Calculated properties

Task: estimate the LDA on r2SCAN+rVV10 geometries result for a 4-cation-layer (0001) free-standing slab of La2O3 in the hexagonal P-3m1 phase (NH-substituted ending, 3 surface O exchanged for NH on each face per 53 Å² cell, 2×2, Miller indices referred to a 3.9 × 3.9 × 6.1 Å cell) (remark: not checked against measurements; sensitive to the arrangement of H).
Answer: abs. face-to-face vacuum-level offset 0.00 eV